4H-Ag (P63/mmc), (0001) surface, 7.3 Å film; SCC-DFTB (tight binding); N(E) within ~0.2 eV of E_F 0.370 states/eV per atom
Ir4PdPtNi2Si8 (Cm); PBE; average distance between Pt and its 10 nearest neighbours 2.648 Å; average distance between Pd and its 10 nearest neighbours 2.645 Å
CGeSi2(11-20) surface (R3m), 6.9 Å thick layer; PBE; computed electronic band gap 0.00 eV
wurtzite indium antimonide(10-10) surface (P63mc), 12.0 Å thick layer; HSE06; conduction band minimum below the vacuum level 3.69 eV [observed: InSb (zincblende, F-43m): electron affinity 4.69 eV (300 K)]
SrAlSnH (strontium aluminum tin hydride) (P3m1), (11-20)-oriented surface, 4.5 Å thick layer; PBEsol; VBM depth below vacuum 3.78 eV
ordered Cd0.5Zn0.5Te (R3m); r2SCAN; computed largest gap near E_F 1.106 eV; computed HOMO-LUMO gap 1.106 eV
cubic STO, neutral vacancy on the O sublattice, pure-element reservoirs, 40-atom supercell; SevenNet-l3i5 (machine-learned potential); energy of formation 4.97 eV
AlAsGaN (P3m1), neutral interstitial Al, 36-atom supercell; PBE; displacement d_max of the most displaced host atom 1.446 Å
L12 PtAu3 (Pm-3m), neutral Au vacancy, 32-atom cell; r2SCAN; average outward breathing displacement of the defect's nearest neighbours -0.056 Å; displacement d_max of the most displaced host atom 0.099 Å
Fe6PtNi intermetallic (Fm-3m), neutral Fe antisite on the Pt site, 32-atom supercell; r2SCAN; N(E) within ~0.4 eV of E_F 0.909 states/eV per atom; DOS spin polarization near E_F -71.59 %; total magnetic moment per cell 75.71 Bohr magnetons; largest local spin magnetic moment μ_spin 2.957 Bohr magnetons
Mg3ZnSi4O12 (C2); PBEsol; density 3.359 g/cc; nearest-neighbor distance averaged over all atoms 1.705 Å; a 10.07 Å; lattice parameter b 8.822 Å; cell parameter along the c axis 5.335 Å; β (conventional cell) 112.7 degrees
AuCd-type IrMo(001) surface, 14.4 Å thick layer; vdW-DF-cx; E_vac − E_F 4.82 eV
Cd4HfSnO8 (P2/m); PBE; average distance between Sn and its 6 nearest neighbours 2.117 Å; average distance between Hf and its 6 nearest neighbours 2.110 Å
As2In3P (I-4m2), neutral interstitial As, biaxially strained by -1.5% in the (001) plane, cell of 30 atoms; PBE (remark: doubtful: the moment doesn't fit the electron count, so bands are partly filled on this k-mesh); total magnetic moment per cell 0.750 Bohr magnetons; largest local spin magnetic moment μ_spin 0.126 Bohr magnetons
Ni2Cu3 intermetallic (C2/m), (100)-oriented surface, 3.6 Å thick layer; SevenNet-l3i5 (machine-learned potential); surface energy γ 1.63 J/m^2
cubic antiperovskite AsBa3N; WC; mean atomic volume 30.9 Å³/atom